Computed values

GGA-PBEsol predicts that FePt2Ni4 (C2/m) has a mean atomic volume of 12.1 Å^3/atom.

GGA-PBEsol gives Co$_{4}$PtAl$_{5}$ (P4/mmm) (biaxially strained by -1.6% in the (001) plane) a mean atomic volume of 11.7 Å^3/atom.

r²SCAN gives Mo5Ni6Al (Immm) a mean atomic volume of 12.8 Å^3/atom.

HSE gives Ti$_{5}$Pt$_{3}$Ni$_{2}$Ge$_{5}$ (C2) (P = 10 GPa) a mean atomic volume of 15.5 Å^3/atom.

r²SCAN gives W$_{2}$MoSiC$_{4}$ (P3m1) (biaxially strained by -1% in the (0001) plane) a mean atomic volume of 11.9 Å^3/atom.

GGA-PBEsol gives MgCdZn$_{2}$S$_{4}$ (R3m) a mean atomic volume of 21.4 Å^3/atom.

r2SCAN+rVV10 gives C$_{4}$H$_{15}$B$_{11}$Br$_{6}$Ge (P-1) a mean atomic volume of 13.2 Å^3/atom.

r²SCAN predicts that Hf$_{2}$MnCo$_{3}$ (R-3m) (biaxially strained by -1.5% in the (0001) plane) (remark: doubtful) has a mean atomic volume of 13.8 Å^3/atom.